Computed values

r2SCAN+rVV10 predicts that the etch step (*N)2(*NH)SnF + HF(g) + H2O(g) → (*N)2SnF2···*NH2 + H2O(g) (HF adding across the Sn-N back bond (to *NH), with H2O as the proton's relay; Sn in place of the reacting Si atom) on (0001)-oriented β-Si₃N₄ covered by NH₂ and NH species at respective areal densities of 6.0 and 6.0 per nm² (simulation box with 1.50 nm² in-plane area) (remark: this method missed its lab check on barriers; a lower path may exist) has an Ea (from the adsorbed state) of 0.86 eV, a transition-state energy minus the sum of the isolated reactant energies of -0.51 eV and a reverse barrier height measured from the adsorbed product state of 1.30 eV.
rev-vdW-DF2//r2SCAN+rVV10 predicts that the reaction O-Co(C5H5)* + H2O → O-Co(OH)* + CpH (co-reactant's ligand exchange; following O-H* + CoCp2 → O-Co(C5H5)* + CpH; the grafted Co is bonded to one O and one OH of the surface) on OH-terminated α-cristobalite SiO₂(101), 4.9 single SiOH/nm² (slab model with a 1.63 nm² lateral cell) (remark: r2SCAN+rVV10 missed its lab check on barriers; a spin crossing wasn't calculated; its electronic state is in doubt; the reference surface isn't in its lowest form; the reference surface relaxed to a lower form) has an Ea from the adsorbed state of 1.69 eV and an overall kinetic barrier for reaction and desorption (largest cumulative climb between any state and a later one) of 2.12 eV.
ωB97M-V//r2SCAN+rVV10 with a CCSD(T) cluster correction gives the reaction Si-H* + SiMe3(NMe2) → Si-SiMe3* + HNMe2 (ligand exchange on a hydrogen-ended surface) on Si(110) with each top-layer Si atom bearing one H (slab model with a 1.25 nm² lateral cell) (remark: not checked against measurements) an Ea from the adsorbed state of 1.70 eV, a ΔE‡ measured from the infinitely separated reactants of 1.21 eV, an activation energy of the reverse reaction starting from the adsorbed products of 1.24 eV and an overall kinetic barrier for reaction and desorption (largest cumulative climb between any state and a later one) of 1.70 eV.
HSE06-D3(BJ)//r2SCAN+rVV10 gives the reaction BH3(g) → BH2* + H* (dissociative adsorption) at the two atoms of one dimer (bare Ge and bare Ge) on clean Si(001) (2×1) with two atomic layers of Ge on top (slab model with a 2.36 nm² lateral cell) (remark: r2SCAN+rVV10 missed its lab check on barriers) an Ea from the adsorbed state of 0.13 eV, a ΔE‡ measured from the infinitely separated reactants of -1.27 eV and a reverse activation energy of 0.16 eV.
HSE06-D3(BJ)//r2SCAN+rVV10 gives the reaction butanal → C4H7O* + H* (as an enolate) on a-Al₂O₃ slab with 7.2 surface OH per nm² (1.11 nm² of surface per supercell) (remark: r2SCAN+rVV10 missed its lab check on barriers; includes a surface proton's move; one patch of a glass that a learned potential made; the slab has a lower form) an activation barrier relative to the adsorbed state of 1.07 eV.